Computed values

Sr2IrSi (R3m) by r2SCAN+rVV10 → states at Fermi level with spin-orbit coupling 0.70 per eV per atom
Sr2IrGa6 (P-3m1) by r²SCAN → states at Fermi level with spin-orbit coupling 0.31 per eV per atom
V12Rh3Pt (Pmmm) by r²SCAN → states at Fermi level with spin-orbit coupling 0.72 per eV per atom, cohesive energy with spin-orbit coupling 5.18 eV/atom
LaPtSb (P63mc) by r2SCAN+rVV10 → states at Fermi level with spin-orbit coupling 0.20 per eV per atom
La3PtSn3 (C2/m) by r²SCAN → states at Fermi level with spin-orbit coupling 0.53 per eV per atom
Mg2AgAu5 (I4/mmm) by r²SCAN → states at Fermi level with spin-orbit coupling 0.30 per eV per atom
PtCrRhO6 (P-31c) by r²SCAN → states at Fermi level with spin-orbit coupling 0.53 per eV per atom, cohesive energy with spin-orbit coupling 4.62 eV/atom
Ba6Rh2PtAg (R3) by r²SCAN → states at Fermi level with spin-orbit coupling 0.71 per eV per atom